Relaxed structures from a DFT study of NH2 adsorbed on Al-terminated D023-ZrAl3(110)

They can include metastable forms and reference structures, such as a clean host or a free molecule. Learned potentials proposed many of the starting structures, and made any amorphous part.

A slab (Al66H2NZr18), relaxed in rev-vdW-DF2 with the first 48 atoms held:
87
Lattice="12.1265 0 0 -0.2084 12.1247 0 0 0 22.5" pbc="T T F"
Al 6.063 0 6
Al 0.993 1.01 6
Al 8.05 2.021 6
Al 2.979 3.031 6
Al 10.036 4.042 6
Al 4.966 5.052 6
Al -0.104 6.062 6
Al 6.952 7.073 6
Al 1.882 8.083 6
Al 8.938 9.094 6
Al 3.869 10.104 6
Al 10.925 11.114 6
Al 3.529 0.505 7.417
Zr 10.662 1.439 7.417
Zr 5.437 2.602 7.417
Al 0.444 3.537 7.417
Al 7.502 4.546 7.417
Zr 2.508 5.481 7.417
Zr 9.41 6.644 7.417
Al 4.416 7.579 7.417
Al 11.474 8.588 7.417
Zr 6.481 9.523 7.417
Zr 1.256 10.685 7.417
Al 8.389 11.62 7.417
Al 6.063 0 8.834
Al 0.993 1.01 8.834
Al 8.05 2.021 8.834
Al 2.979 3.031 8.834
Al 10.036 4.042 8.834
Al 4.966 5.052 8.834
Al -0.104 6.062 8.834
Al 6.952 7.073 8.834
Al 1.882 8.083 8.834
Al 8.938 9.094 8.834
Al 3.869 10.104 8.834
Al 10.925 11.114 8.834
Zr 3.451 0.581 10.25
Al 10.584 1.516 10.25
Al 5.515 2.525 10.25
Zr 0.522 3.46 10.25
Zr 7.423 4.623 10.25
Al 2.43 5.558 10.25
Al 9.488 6.567 10.25
Zr 4.495 7.502 10.25
Zr 11.396 8.665 10.25
Al 6.403 9.599 10.25
Al 1.334 10.608 10.25
Zr 8.467 11.543 10.25
Al 6.059 0.002 11.59
Al 8.05 2.021 11.583
Al 10.04 4.04 11.59
Al -0.103 6.058 11.59
Al 1.882 8.083 11.583
Al 3.867 10.108 11.59
Al 1.011 1.029 11.72
Al 2.961 3.013 11.72
Al 4.975 5.061 11.728
Al 6.94 7.06 11.722
Al 8.951 9.106 11.722
Al 10.915 11.105 11.728
Zr 10.657 1.45 13.052
Zr 5.443 2.591 13.052
Zr 2.498 5.486 13.052
Zr 9.422 6.631 13.055
Zr 6.469 9.535 13.055
Zr 1.267 10.68 13.052
Al 3.485 0.548 13.282
Al 0.488 3.493 13.283
Al 7.44 4.606 13.416
Al 4.478 7.518 13.416
Al 11.413 8.648 13.416
Al 8.451 11.56 13.416
Al 6.067 0.003 14.248
Al 8.05 2.021 14.227
Al 10.033 4.038 14.248
Al -0.101 6.066 14.248
Al 1.882 8.083 14.227
Al 3.865 10.101 14.248
Al 6.943 7.063 14.535
Al 8.948 9.103 14.535
Al 0.939 0.955 14.576
Al 3.035 3.087 14.576
Al 4.98 5.066 14.556
Al 10.911 11.1 14.556
N 1.987 2.021 15.892
H 2.578 1.44 16.5
H 1.397 2.601 16.502

A slab (Al66H2NZr18), relaxed in rev-vdW-DF2 with the first 48 atoms held:
87
Lattice="12.1265 0 0 -0.2084 12.1247 0 0 0 22.5" pbc="T T F"
Al 6.063 0 6
Al 0.993 1.01 6
Al 8.05 2.021 6
Al 2.979 3.031 6
Al 10.036 4.042 6
Al 4.966 5.052 6
Al -0.104 6.062 6
Al 6.952 7.073 6
Al 1.882 8.083 6
Al 8.938 9.094 6
Al 3.869 10.104 6
Al 10.925 11.114 6
Al 3.529 0.505 7.417
Zr 10.662 1.439 7.417
Zr 5.437 2.602 7.417
Al 0.444 3.537 7.417
Al 7.502 4.546 7.417
Zr 2.508 5.481 7.417
Zr 9.41 6.644 7.417
Al 4.416 7.579 7.417
Al 11.474 8.588 7.417
Zr 6.481 9.523 7.417
Zr 1.256 10.685 7.417
Al 8.389 11.62 7.417
Al 6.063 0 8.834
Al 0.993 1.01 8.834
Al 8.05 2.021 8.834
Al 2.979 3.031 8.834
Al 10.036 4.042 8.834
Al 4.966 5.052 8.834
Al -0.104 6.062 8.834
Al 6.952 7.073 8.834
Al 1.882 8.083 8.834
Al 8.938 9.094 8.834
Al 3.869 10.104 8.834
Al 10.925 11.114 8.834
Zr 3.451 0.581 10.25
Al 10.584 1.516 10.25
Al 5.515 2.525 10.25
Zr 0.522 3.46 10.25
Zr 7.423 4.623 10.25
Al 2.43 5.558 10.25
Al 9.488 6.567 10.25
Zr 4.495 7.502 10.25
Zr 11.396 8.665 10.25
Al 6.403 9.599 10.25
Al 1.334 10.608 10.25
Zr 8.467 11.543 10.25
Al 6.086 0.014 11.629
Al 8.036 1.998 11.629
Al 10.033 4.036 11.594
Al 12.019 6.063 11.585
Al 1.881 8.086 11.584
Al 3.874 10.107 11.594
Al 1.006 1.021 11.712
Al 2.962 3.024 11.712
Al 4.973 5.07 11.712
Al 6.942 7.059 11.712
Al 8.952 9.103 11.716
Al 10.916 11.101 11.717
Zr 10.665 1.446 13.046
Zr 5.417 2.622 12.993
Zr 2.494 5.495 13.048
Zr 6.475 9.519 13.045
Zr 9.411 6.639 13.055
Zr 1.26 10.684 13.055
Al 8.45 11.56 13.267
Al 3.486 0.569 13.44
Al 0.511 3.48 13.421
Al 7.437 4.588 13.439
Al 4.475 7.512 13.421
Al 11.401 8.66 13.426
Al 10.051 4.046 14.248
Al 12.019 6.065 14.235
Al 1.879 8.087 14.235
Al 3.864 10.088 14.248
Al 8.109 2.034 14.332
Al 5.842 12.065 14.332
Al 1.006 1.023 14.536
Al 2.984 3.028 14.536
Al 4.97 5.047 14.536
Al 6.94 7.06 14.536
Al 8.934 9.135 14.549
Al 10.884 11.118 14.55
N 7.035 1.03 15.69
H 6.412 1.646 16.229
H 7.591 0.485 16.363
